amorphous indium-zinc oxide (1:2 In:Zn), H atom (neighbours Zn at 1.64 Å (which has 3 O), In at 2.10 Å (4 O); nearest O at 2.50 and 2.54 Å) with the most spin in its sphere at an O vacancy holding two H (charge +1; as two H on metals; the missing O was bonded to 1 In and 3 Zn; nearest metals Zn at 1.7 Å, In at 1.9 Å, Zn at 2.2 Å, Zn at 2.7 Å and In at 3.2 Å); LAK on r2SCAN geometries (remark: a learned potential made the glass; this form is never the stable one in HSE06); s-like net spin within the atom's PAW radius 0.129 electrons
the gas-phase dissociative electron attachment e⁻ + VS → V + S⁻; ωB97M-V//ωB97X-D3(BJ) (remark: not checked against measurements; a ground state's spin is unsure); 0 K thermochemical threshold energy 1.98 eV
(2,4-dimethylpentadienyl)(ethylcyclopentadienyl)ruthenium adsorbed on bare Mo(110), coverage 0.89 per nm², intact; r2SCAN+rVV10 (remark: partly dissociated, with a bond stretched by over 18%); shortest Ru(adsorbate)-Mo(surface) bond length 2.62 Å; shortest C(adsorbate)-Mo(surface) bond length 2.23 Å; shortest H(adsorbate)-Mo(surface) bond length 1.91 Å; largest Ru-C bond length change upon adsorption 1.073 Å; largest C-H bond length change upon adsorption 0.121 Å; maximum change in C–C bond length upon adsorption 0.095 Å
Rh growth on Rh(211) by thermal ALD, half-cycle A: Rh(acac)(CO)2, half-cycle B: N2H4, doses: 10 Pa for 2 s then 100 Pa for 10 s, with 5 s purges, acac: acetylacetonate; a mean-field microkinetic model on rev-vdW-DF2 (worse than guessing on published processes) (remark: this model missed its lab check; every site acts as a step edge in the model; the precursor already loosens a ligand as it lands; the model has no sink for the precursor's carbon, so any that stays limits growth; the precursor may go on decomposing, so the real window may end far lower; the film may be impure; the window has gaps); ALD window lower temperature limit, 50–400 °C scan 225 °C
amorphous In-Ga-Zn-O (In:Ga:Zn = 1:3:2), O atom (neighbours Ga at 1.86 Å (which has 4 O), Ga at 1.88 Å (4 O), Zn at 1.95 Å (4 O); 2.39 Å from the defect) at an O vacancy (charge 0; the missing O was bonded to 2 In, 1 Ga and 1 Zn; nearest metals In at 1.8 Å, In at 1.9 Å, Ga at 2.2 Å, Zn at 2.5 Å and Ga at 3.6 Å), broadened by 1 eV, energy scale aligned to the experimental peak of ZnO; r2SCAN with half a core hole (remark: not checked against measurements; a learned potential made the glass); X-ray absorption cross-section σ at O K-edge peak 1 of 3 1.22 Mb; σ_peak (O K-edge, 2nd of 3 peaks) 0.74 Mb; O K-edge XANES intensity at the top of peak 3 of 3 (as a cross section) 0.59 Mb
a 4-atom Mo cluster on bare MgO(100), lowest heaped or upright form; r2SCAN+rVV10 (remark: the heaped form may be barely stable, or a saddle); shortest Mo-Mo distance in the cluster 2.06 Å; shortest interatomic distance to O in the surface 2.15 Å; Q_Bader of the cluster -0.12 e; Hirshfeld-partitioned net spin moment on the supported cluster 1.8 μB; cluster–support adhesion energy, E_adh (gas-phase cluster fixed in the adsorbed geometry as reference, positive for binding) 2.93 eV
the gas-phase reaction Ge(tfac)2 → Ge(tfac) + tfac, tfac: trifluoroacetylacetonato; r2SCAN-D4//PBE0-D3(BJ) (remark: not checked against measurements); BDE at 298 K 323.1 kJ/mol
CH3CH2CH2CH2* on Pt(111); rev-vdW-DF2 (remark: this method missed its lab check); formation energy relative to CH4(g) and H2(g) 1.75 eV
V_Mo–H_ad complex (V = vanadium) in free-standing ML 2H-MoTe2; DFT-HSE06 (remark: the same atoms are lower as another defect; such sites, shapes and spins missed their lab check); vertical height of H above the outermost atomic layer of the monolayer, charge state -2 1.34 Å; atomic charge of H by Bader partitioning, total charge -2 -0.23 e
surface dissociation step CH2OH* + * → CHOH* + H* on Al/Co-terminated CoAl(110); RPBE//rev-vdW-DF2 (remark: not checked against measurements); reaction energy at infinite separation of the adsorbed species -0.29 eV
β-Si3N4(0001) with surface group densities of 6.0 nm⁻² (OH) and 6.0 nm⁻² (NH), reaction O-H* + HfI4 → O-HfI3* + HI, 1.50 nm² surface unit cell, gas-phase pressure of 10 Pa; transition-state theory on HSE06-D3(BJ)//r2SCAN+rVV10 (remark: r2SCAN+rVV10 missed its lab check on sticking probabilities; a lower path may exist; the slab has a lower form); log10 of the backward rate constant (s⁻¹) at 250 °C 3.7; log10 of the fraction of impinging molecules that react at 250 °C -2.5
isolated system of one neutral indium atom and one neutral gold atom, head-on approach along the lowest potential curve found, at the stated c.m. energy; scalar-relativistic PBE0 (remark: not checked against measurements); r_min at 1 eV 1.994 Å; r_min at 3 eV 1.912 Å; r_min at 10 eV 1.748 Å; r_min at 30 eV 1.539 Å; r_min at 100 eV 1.269 Å; r_min at 300 eV 1.012 Å